Calculated properties

1. hexagonal Cr3Nb2Si (P63/mmc): DFT-r2SCAN C_abs/V of a small sphere in water (400–700 nm) 9.6 μm²/μm³, C_abs/V of a small sphere in water (700–1350 nm) 2.8 μm²/μm³
2. Sc2CoPd (P4/mmm): DFT-r2SCAN fractional change in magnetic moment per fractional change in volume 1.52, bulk modulus under hydrostatic loading 112 GPa
3. Sc4Ag3Al (R-3m): DFT-r2SCAN C_abs/V of a small sphere in water (400–700 nm) 23 μm²/μm³, C_abs/V of a small sphere in water (700–1350 nm) 9.9 μm²/μm³
4. rhombohedral ZnAuPtY (R3m): DFT-r2SCAN real dielectric function ε_1(633 nm) -9.2, imaginary relative permittivity (2nk) at 633 nm 12